First-principles data

compound & space group & case & functional & remark & result \\
\hline
Zr$_3$O & P6$_3$22 & - & RPBE & doubtful: it includes the strain energy of another functional's geometry & formation energy per atom -1.29 eV/atom \\
MgCdCl4 & C2/m & - & PBE+D3(BJ) & - & hole conductivity effective mass (directional harmonic mean) 1.459 m_e \\
Al$_2$SbBi & P$\bar{4}$m2 & - & PBEsol & - & unit-cell parameter a 4.424 angstrom; lattice parameter c 6.253 angstrom; crystallographic density D$_x$ 5.219 g/cm^3; average nearest-neighbor distance 2.698 angstrom; mean interatomic distance between antimony and its 4 nearest neighbouring atoms 2.686 angstrom \\
PbSnCSi & Pm & (2,2) superlattice & PBEsol & - & near-Fermi-level density of states (DOS, window half-width ≈ 0.4 eV) 0.219 states/eV per atom \\
SnPtS2SeTe & Pm & 1 + 1 superlattice & LDA & - & calculated energy band gap 0.00 eV \\
ZrSSe & - & 2D sheet, bilayer, 180° twist, S on top of Se & r2SCAN+rVV10 & doubtful & EA 5.35 eV \\
Ta2Nb2CN2 & I-4m2 & 1 + 1 superlattice & rSCAN & - & near-Fermi-level density of states (DOS, window half-width ≈ 0.4 eV) 0.413 states/eV per atom \\
Cs2Sn2IBr4Cl & P4/mmm & 2 + 2 superlattice & MS2 & - & hole conductivity effective mass (directional harmonic mean) 0.070 m_e \\
BiSnSbS$_4$ & - & 2D sheet, 2L, θ = 180°, S aligned over a deeper S atom & PBE & doubtful & ionisation energy 5.75 eV \\
CdInAlS4 & - & sheet, two layers, turned 180°, S over a deeper S & LDA & doubtful & ionisation energy 5.05 eV \\
InS & - & 2D sheet, parallel bilayer, S-on-In stacking & PBE0@PBE & - & ionisation energy 6.88 eV \\
Nb2Mo2W2IrPt & P1 & 4 + 4 superlattice & PET-OMat-S (machine-learned potential) & - & formation energy per atom -0.17 eV/atom \\